DFT (r2SCAN) gives NiPbSn3 (C2221, #20) an average distance d_avg from Pb to the 8 nearest atoms of 3.072 Å.